{"formula": "hexagonal InNiDy", "sg": "No. 189", "xc": "DFT-r2SCAN", "λ at the reflectance dip [nm]": 620, "reflectivity at the dip [%]": 51}